A Zn atom (bonded to 5 O; 2.98 Å from the defect) at an O vacancy holding two H (charge +2; as one H on metal and a hydroxyl; the missing O was bonded to 3 In and 1 Ga; nearest metals In at 2.1 Å, In at 2.2 Å, Ga at 2.3 Å, In at 2.4 Å and Ga at 3.4 Å) in InGaZnO4 (amorphous) was studied in LAK on r2SCAN geometries (remark: such values missed their lab check; a learned potential made the glass), where its quadrupole coupling C_Q of ⁶⁷Zn equals -12.4 MHz.